We ran LDA+U on chromium(III) tantalate [I4₁md] (biaxially strained by +3% in the (001) plane) and found that its net moment is 0.5 μB/atom.
We ran PET-OMat-S (machine-learned potential) on WSiC₂ [P6₃mc] and found that its lowest optical phonon at the zone centre (negative if imaginary) is 57.34 cm⁻¹.
When NbTaCSi [R3m] is calculated with PET-OMat-S (machine-learned potential), the lowest optical phonon at the zone centre (negative if imaginary) is 142.7 cm⁻¹.
When Ni₂Li₃Ge₃ [Pn3̄m] is calculated with PBE, the energy of formation is -0.3 eV/atom.
We ran revPBE on Fe3Co2Mn [P4/mmm] and found that its density of states within about 0.2 eV of the Fermi level is 0.726 states/eV per atom, its spin polarisation near the Fermi level is 30.41 % and its largest spin moment on one atom is 2.815 μB.
When CdCO [I212121] is calculated with PBE, the energy of formation is 0.3 eV/atom.
We ran PW91 on a nanosheet of ordered W₀.₅Mo₀.₅Te₂ (biaxial strain ε∥ = +2%) and found that its energy relative to the unstrained cell is 11.33 meV/atom and its mean in-plane stress, positive in tension is 2.142 N/m.
When Ba3TaHf2O9 [P4/mmm] is calculated with SevenNet-l3i5 (machine-learned potential), the shear modulus (Hill average) is 87.32 GPa, the Young's modulus (Hill average) is 222.0 GPa, the elastic constant C11 is 308.9 GPa, the elastic constant C12 is 91.32 GPa, the elastic constant C13 is 89.25 GPa and the elastic constant C33 is 299.8 GPa.
When BaMgGa4 [Pmmm] is calculated with PBE, the volume is 25 Å³/atom.
When TaBiCa₂O₆ [I4/m] (at the lattice parameters of Pb₂BiTaO₆) is calculated with LDA, the mean electron mass is 0.64 m_e.
We ran r2SCAN on CdSc2SnO6 [P-6m2] and found that its energy of formation is -2.4 eV/atom.
We ran PBEsol on HfGeSi4N8 [I-4] (+1.5% uniaxial strain along [001]) and found that its volume is 11 Å³/atom.